Calculated properties

Compound & Symmetry & System & Theory & Wave-like tunneling fraction of κ_L at room temperature from the HSE06 Boltzmann transport equation with one element's atomic mass altered [%] & Relative contribution of four-phonon processes to the scattering of heat-carrying modes at room temperature, from the HSE06 Boltzmann transport equation with the atomic mass of one element modified [%] & MFP above which phonons carry half of the heat at room temperature (HSE06 Boltzmann transport, mass of one element altered) [nm] & a-axis phonon thermal conductivity κ_ph at room temperature from HSE06 Boltzmann transport with one element's mass artificially changed [W/m·K] & κ_ph,b (300 K, HSE06 BTE, modified mass for one atomic species) [W/m·K] & Lattice thermal conductivity along the c axis at room temperature (BTE, HSE06) with the atomic mass of one element altered [W/m·K] \\
\hline
ordered In0.2Al0.8N & P2_1 & temperature: 300, grain: 20, mass of: In, mass: 27.0 & Boltzmann equation in the hybrid HSE06, with In's mass set to 27 & 0.00 & 2.0 & 357.9 & 138.01 & 151.43 & 139.97 \\
beta-lutetium pyrosilicate & - & temperature: 300, mass of: Lu, mass: 26.0 & Boltzmann equation in the hybrid HSE06, with Lu's mass set to 26 & 3.62 & 12.3 & 35.6 & 14.26 & 11.35 & 13.65 \\
K2ZnV2O7 & P-421m & temperature: 300, mass of: Zn, mass: 24.3 & Boltzmann equation in the hybrid HSE06, with Zn's mass set to 24.3 & 37.77 & 25.1 & 3.0 & 1.45 & 1.45 & 0.61 \\
HgAl2SnP4 & I-4 & temperature: 300, grain: 50, mass of: Al, mass: 69.7 & Boltzmann equation in the hybrid HSE06, with Al's mass set to 69.7 & 0.39 & 16.0 & 234.2 & 12.84 & 12.84 & 11.24 \\
ZnGa2GeN4 & I-42m & temperature: 300, mass of: N, mass: 10.0 & Boltzmann equation in the hybrid HSE06, with N's mass set to 10 & 0.16 & 3.3 & 345.0 & 101.22 & 101.22 & 106.74 \\
LiAlSn3O8 & P63mc & temperature: 300, mass of: Li, mass: 1.0 & Boltzmann equation in the hybrid HSE06, with Li's mass set to 1 & 2.02 & 2.3 & 111.3 & 16.26 & 16.26 & 13.18 \\
hafnium tin oxide HfSnO4 & Cmmm & temperature: 300, mass of: Hf, mass: 72.6 & Boltzmann equation in the hybrid HSE06, with Hf's mass set to 72.6 & 1.01 & 3.0 & 70.0 & 27.36 & 29.45 & 47.73 \\
cristobalite-type BAsO4 & I-4 & temperature: 300, mass of: As, mass: 31.0 & Boltzmann equation in the hybrid HSE06, with As's mass set to 31 & 0.31 & 14.2 & 56.5 & 43.43 & 43.43 & 35.43 \\
beryllium silicon nitride & P-4m2 & temperature: 300, mass of: Si, mass: 9.0 & Boltzmann equation in the hybrid HSE06, with Si's mass set to 9 & 0.01 & 4.3 & 176.8 & 523.07 & 523.07 & 353.98 \\